Calculated properties

Crystal & Space group & Theory & Result & experimental value \\
\hline
K$_{2}$CuIO$_{6}$ & Fm-3m, cubic & DFT-r2SCAN & heat of formation -0.82 eV/atom & - \\
Tl$_{3}$Fe$_{2}$Cl$_{9}$ & P6$_{3}$/mmc, hexagonal & r2SCAN+U+rVV10 & net spin moment 0.00 Bohr magnetons per atom & - \\
MS2-lithium monoboride & - & DFT-r2SCAN & mean atomic volume 11.4 A^3/atom & - \\
LiFeTiO$_{4}$ & Imma, orthorhombic & r2SCAN+U & largest local moment 3.98 Bohr magnetons; net magnetization 0.00 T; energy advantage of parallel spin alignment over the best alternative arrangement -15 meV per magnetic atom & LiFeTiO4 (spinel, Fd-3m): saturation moment per atom = 0.02 μB (quenched from 1000 °C) \\
CeCoAl$_{2}$ & Cmcm, orthorhombic & DFT-r2SCAN & net spin moment 0.00 Bohr magnetons per atom & - \\
Ga$_{3}$PTe$_{3}$ & Cm, monoclinic & HSEsol & calculated smallest direct gap 0.43 eV; calculated band gap including spin-orbit coupling 0.34 eV; crystal density 5.50 g/cm³; energy above the convex hull of competing phases 40 meV per atom & - \\
C$_{4}$H$_{2}$S$_{4}$ & P1, triclinic & HSE06+D3 & heat of formation 0.24 eV/atom & - \\
LiBiSe$_{2}$ & R-3m, rhombohedral & r2SCAN+D4 & heat of formation -0.83 eV/atom & - \\
LiLa$_{2}$SbN$_{4}$ & P2$_{1}$/m, monoclinic & r2SCAN+rVV10 & calculated smallest direct gap 1.73 eV & - \\
Fe(OH)2F & C2 & DFT-r2SCAN & largest altermagnetic band splitting 0.52 eV; average altermagnetic (AM) splitting of opposite-spin bands 0.067 eV; energy gain of the most stable altermagnetic configuration over the lowest non-altermagnetic one 59.1 meV per magnetic atom & - \\
strontium mononitride (SrN) & C2/m, monoclinic & DFT-PBEsol & largest local moment 0.11 Bohr magnetons; net magnetization 0.06 T; magnitude of the spin polarization at the Fermi level 8 %; energy advantage of parallel spin alignment over the best alternative arrangement 6 meV per magnetic atom & - \\
Ba$_{2}$ZrS$_{4}$ & I4/mmm, tetragonal & DFT-PBE & net spin moment 0.00 Bohr magnetons per atom & - \\
cubic perovskite potassium trifluoromagnesate & - & r2SCAN0 & calculated smallest direct gap 11.42 eV; crystal density 3.23 g/cm³; energy above the convex hull of competing phases -24 meV per atom & density = 3.15 g/cm³ (perovskite) \\
F6 Na1 Rh1 & #148 & DFT-HSE06 & calculated smallest direct gap 2.04 eV & - \\
Ta$_{2}$O$_{3}$Cl$_{3}$ & P4/mmm, tetragonal & DFT-r2SCAN & mean atomic volume 30.1 A^3/atom & - \\
Nb$_{3}$Mn$_{2}$FeB$_{4}$ & Pmmn, orthorhombic & DFT-r2SCAN & calculated energy gap 0.00 eV & - \\
Mg$_{2}$VB$_{6}$ & P6/mmm, hexagonal & DFT-r2SCAN & heat of formation -0.36 eV/atom & - \\
PbSb$_{2}$Te$_{4}$ & R-3m, rhombohedral & DFT-r2SCAN & r2SCAN electronic dielectric constant 26.64 & - \\
Sc3IrC4 & Immm & DFT-PBE & shear modulus G 116.3 GPa; modulus of elasticity 290 GPa & - \\
Ca$_{6}$Rh & C2/m, monoclinic & r2SCAN+rVV10 & crystal density 2.18 g/cm³; energy above the convex hull of competing phases 6 meV per atom; cohesive energy (E$_{coh}$) 2.89 eV/atom & - \\
YGeTe & P4/nmm, tetragonal & DFT-r2SCAN & mean atomic volume 25.6 A^3/atom & - \\
HgPdF$_{4}$ & I4/mcm, tetragonal & DFT-r2SCAN & crystal density 7.69 g/cm³; energy above the convex hull of competing phases 18 meV per atom; cohesive energy (E$_{coh}$) 2.84 eV/atom & - \\
CaBeSiS$_{4}$ & I-4, tetragonal & DFT-PBE & mean atomic volume 21.2 A^3/atom & - \\
La$_{3}$Co$_{11}$Si$_{4}$ & P-62m, hexagonal & DFT-PBE & heat of formation -0.37 eV/atom & - \\